compound, system, method, remark, "Ru 3d5/2 binding energy (referenced to the Fermi level, calibrated to one measured line) [eV]", ΔEB(Ru 3d5/2) relative to the substrate line [eV]
pristine ruthenium (0001) substrate, "surface Ru atom (bonded to 9 Ru, and to 2 C of the adsorbate; 0.1 Å above the adsorbate-free surface's top heavy atom) beside intact adsorbed CoCp2, adsorption density 0.99 nm⁻²", RPBE ΔSCF on r2SCAN+rVV10 geometries, "its lab check passed, but had no case like this; may be in another magnetic state", 279.52, -0.47